Calculated properties

ωB97M-V/SMD//B3LYP-D4 predicts that the aqueous oxidation of the Si-Si bond of Si(OH)3-SiH2BH3⁻ (a cluster model of boron-doped silicon) by H2O2 (3 further explicit waters, etchant at 1 mol/L, multistep oxidation) (remark: this method missed its lab check; the change with temperature is unreliable; a lower path may exist) has an activation free energy at 80 °C (largest rise from the reactants or any earlier minimum) of 137.6 kJ/mol and a lg(k/s⁻¹) per bond from Eyring theory at 80 °C and c(etchant) = 1 mol/L of -7.5.
ωB97M-V/SMD//B3LYP-D4 predicts that water attack on the SiN_x model cluster Si(NH2)3-N(SiH3)2 in the aqueous phase with rupture of the Si–N bond (3 further explicit waters, in pure water, associative path) (remark: this method missed its lab check; the change with temperature is unreliable; probably overstates the barrier, as another protonated group would leave first; ωB97M-V's Si-N barriers are far below those from measured etch rates) has a ΔG‡(80 °C, largest rise from reactants or any earlier minimum, incl. off-path) of 93.2 kJ/mol, a log10 k (Eyring, per bond, k in s⁻¹, 80 °C, pure water) of -0.9, a ΔG‡(160 °C, largest rise from reactants or any earlier minimum, incl. off-path) of 107.3 kJ/mol and a log10 k (Eyring, per bond, k in s⁻¹, 160 °C, pure water) of 0.0.
ωB97M-V/SMD//B3LYP-D4 gives the aqueous cleavage of the Si-O bond of Si(CH3)-O at a corner of the cage Si4O6, whose other corners bear H (a cluster model of a low-k organosilicate) by HF with H3O⁺ (3 further explicit waters, etchant at 1 mol/L, its parts already together, associative path) (remark: this method missed its lab check; the change with temperature is unreliable) an activation free energy at 80 °C (largest rise from the reactants or any earlier minimum) of 85.8 kJ/mol and a common logarithm of the transition-state theory (TST) rate per bond per second with 1 molar pre-associated etchant at 80 °C of 0.2.
ωB97M-V/SMD//B3LYP-D4 gives the aqueous cleavage of the Zr-O bond of Zr(OH)3-OZr(OH)3 (a cluster model of ZrO2) by HF with H3O⁺ (3 further explicit waters, etchant at 1 mol/L, its parts already together, a path on which the metal first binds the new group) (remark: this method missed its lab check; the change with temperature is unreliable; the metal has fewer neighbors than in many solids, so may react far more easily than its film; the metal may hold too few waters; ωB97M-V's barriers on metals are below measured ones; forms with a further bridge, which can be much lower, were left out) an activation free energy at 80 °C (largest rise from the reactants or any earlier minimum) of 49.9 kJ/mol and a common logarithm of the transition-state theory (TST) rate per bond per second with 1 molar pre-associated etchant at 80 °C of 5.5.